DFT results

compound	space group	theory	calculated VBM–CBM gap [eV]	experiment
orthorhombic Cu₆GaSi (copper gallium silicide)	Pmm2, No. 25	LDA (VWN)	0.00	-
monoclinic Mg₂Zn₃O₅ (magnesium zinc oxide)	Cm, No. 8	LDA	1.62	Zn0.6Mg0.4O (alloy, wurtzite, P63mc): optical gap 4.35 eV (film, 298 K, direct-gap plot, excitonic edge, barrier layer, optical transmittance)